Computed values

At the rev-vdW-DF2 level, an ordered monolayer of the phosphonic acid C6H7O3P (R-PO(OH)2 → RPO3* + H2, R = phenyl) on bare Cu(111) substrate (1-molecule cell, 3.64 molecules/nm²) (remark: this kind of calculation missed its lab check; such changes were mostly too negative) shows a work function shift ΔΦ on coating of -0.84 eV. According to BEEF-vdW on rev-vdW-DF2 geometries, an ordered monolayer of the alcohol C8H18O (R-OH → RO* + ½ H2, R = octyl) on bare Ru(0001) substrate (1-molecule cell, 3.97 molecules/nm²) (remark: this kind of calculation missed its lab check; such changes were mostly too negative) has a work function shift ΔΦ on coating of -1.76 eV. According to rev-vdW-DF2, an ordered monolayer of the amine C18H39N (R-NH2 → RNH2*, R = octadecyl) on bare Mo(110) substrate (1-molecule cell, 3.58 molecules/nm²) (remark: this kind of calculation missed its lab check; such changes were mostly too negative) has a work function shift ΔΦ on coating of -2.24 eV. At the r2SCAN+rVV10 on rev-vdW-DF2 geometries level, an ordered monolayer of the carboxylic acid C12H22O2 (R-COOH → RCOO* + H*, R = undec-10-enyl, H* on a surface anion) on clean alpha-Al2O3 (0001) (1-molecule cell, 5.11 molecules/nm²) (remark: this kind of calculation missed its lab check; such changes were mostly too negative) shows a work function shift ΔΦ on coating (vacuum-level step, excluding band bending) of 0.05 eV. According to BEEF-vdW on rev-vdW-DF2 geometries, an ordered monolayer of the aminosilane C16H37NSi (O-H* + R-SiMe2(NMe2) → O-SiMe2R* + HNMe2, R = dodecyl) on α-cristobalite SiO2(101) surface with 4.9 single silanol groups per nm² (2-molecule cell, 2.45 molecules/nm²) (remark: this kind of calculation missed its lab check; such changes were mostly too negative) has a work function shift ΔΦ on coating (vacuum-level step, excluding band bending) of -0.63 eV. At the BEEF-vdW on rev-vdW-DF2 geometries level, an ordered monolayer of the thiol C4H10S (R-SH → RS* + ½ H2, R = butyl) on bare Au(111) substrate (2-molecule cell, 5.49 molecules/nm²) (remark: this kind of calculation missed its lab check; without the metal adatoms that real thiolates bind; such changes were mostly too negative; without the herringbone reconstruction) shows a work function shift ΔΦ on coating of -0.89 eV. According to r2SCAN+rVV10 on rev-vdW-DF2 geometries, an ordered monolayer of the thiol C11H22S (R-SH → RS* + H*, R = undec-10-enyl, H* on a surface anion) on bare Cu2O(111) surface (1-molecule cell, 3.23 molecules/nm²) (remark: this kind of calculation missed its lab check; such changes were mostly too negative; a non-stoichiometric surface may be more stable; includes a rearrangement of the surface) has a work function shift ΔΦ on coating (vacuum-level step, excluding band bending) of -1.14 eV. At the BEEF-vdW on rev-vdW-DF2 geometries level, an ordered monolayer of the phosphonic acid C2H7O3P (R-PO(OH)2 → RPO3H* + ½ H2, R = ethyl) on bare TiN(100) (4.48 molecules per nm², 2 per cell) (remark: this kind of calculation missed its lab check; such changes were mostly too negative) shows a work function shift ΔΦ on coating of 0.53 eV.